Simulation summary

The 119Sn Mössbauer parameters of Cu<sub>2</sub>SnSe<sub>2</sub>S (Cmc2<sub>1</sub>, no. 36) was studied in r2SCAN meta-GGA, where its isomeric shift of Sn referred to CaSnO<sub>3</sub> or SnO<sub>2</sub> equals 1.96 mm/s, its ΔE<sub>Q</sub>(Sn) equals 1.06 mm/s, its electric field gradient V<sub>zz</sub> at Sn equals -11.9 ×10²¹ V/m² and its quadrupole asymmetry parameter for tin equals 0.68.

Within r²SCAN+U, BiNiV<sub>2</sub>O<sub>8</sub> (P-3m1, no. 164) is found to have an energy above the ground-state hull of 142 meV per atom, a mass density of 4.99 g/cc and a formation energy per atom including spin-orbit coupling of -1.749 eV atom⁻¹.